Simulation summary

Task: estimate the optB86b-vdW result for Pb3MgS4 (space group P4/mmm).
Answer: hole effective mass (harmonic mean over directions) 0.133 mₑ

Task: estimate the M11-L result for ordered AlP$_{0.2}$As$_{0.4}$Sb$_{0.4}$ (space group I-4m2, #119).
Answer: hole effective mass (harmonic mean over directions) 0.343 mₑ

Q: What does DFT (LDA) give for ordered RbZn$_{0.5}$Hg$_{0.5}$F$_{3}$ (space group Fm-3m, #225) (remark: doubtful)?
A: The hole effective mass (harmonic mean over directions) is 0.901 mₑ.

Task: estimate the HSE06+D3(BJ) result for CH$_{7}$N$_{7}$O$_{4}$ (space group Pc, #7) (remark: doubtful).
Answer: hole effective mass (harmonic mean over directions) 4.480 mₑ

Task: estimate the DFT-r2SCAN result for Al$_{4}$ZrGeO$_{10}$ (space group Amm2, #38).
Answer: hole effective mass (harmonic mean over directions) 1.370 mₑ

Task: estimate the MS0 result for C32H34N2O2Se2 (space group P-1).
Answer: hole effective mass (harmonic mean over directions) 4.553 mₑ

Task: estimate the LMBJ result for Mg2Cd2S3Te (space group R3m).
Answer: hole effective mass (harmonic mean over directions) 0.566 mₑ

Task: estimate the TASK result for InSiGe$_{2}$C$_{3}$N (space group Pm, #6).
Answer: hole effective mass (harmonic mean over directions) 0.502 mₑ

Q: What does BLYP give for Mg$_{3}$Cd$_{2}$HgSe$_{6}$ (space group P3m1, #156)?
A: The hole effective mass (harmonic mean over directions) is 0.305 mₑ.

Q: What does DFT-r2SCAN give for Al2TaNbO8 (space group Pnc2) (at 12 GPa)?
A: The hole effective mass (harmonic mean over directions) is 1.452 mₑ.

Task: estimate the r2SCAN+D3(BJ) result for Hg$_{3}$GeO$_{4}$ (space group P1, #1) (remark: doubtful).
Answer: hole effective mass (harmonic mean over directions) 1.149 mₑ

Q: What does DFT (LDA) give for C$_{2}$H$_{5}$F$_{6}$N$_{2}$Bi (space group P2$_{1}$/c, #14) (remark: doubtful)?
A: The hole effective mass (harmonic mean over directions) is 7.964 mₑ.

Q: What does DFT-r2SCAN give for C-type lutetium disilicate (at 3 GPa)?
A: The hole effective mass (harmonic mean over directions) is 2.670 mₑ.

Task: estimate the DFT (LDA) result for a sheet of HfSn2S6.
Answer: hole effective mass (harmonic mean over directions) 0.354 mₑ

Q: What does DFT (LDA) give for CdH$_{2}$ (space group Pbcn, #60)?
A: The hole effective mass (harmonic mean over directions) is 0.356 mₑ.

Task: estimate the DFT-PBEsol result for bismuth(III) arsenate (space group I4$_{1}$/amd, #141).
Answer: hole effective mass (harmonic mean over directions) 0.773 mₑ, Hill shear modulus 35.93 GPa, VRH Young's modulus 97.86 GPa, elastic stiffness constant C$_{11}$ 192.8 GPa, elastic stiffness constant C$_{12}$ 43.08 GPa and elastic stiffness constant C$_{13}$ 86.66 GPa